Formula  Case  Functional  Remark  Wave number (harmonic) [cm⁻¹]  Harmonic frequency with H replaced by D [cm⁻¹]
α-cristobalite SiO2(101) with 4.9 NH2 per nm²  band of the N-H stretch of weakly hydrogen-bonded NH2 bonded to Hf and Si (one mode per cell) at the reacting site after the step N-H* + HfCl4 → N-HfCl3* + HCl, 1.6 nm² cell  r²SCAN+rVV10  such values missed their lab check in r2SCAN+rVV10; one of several forms of this termination; the product may have lower forms  3381  2456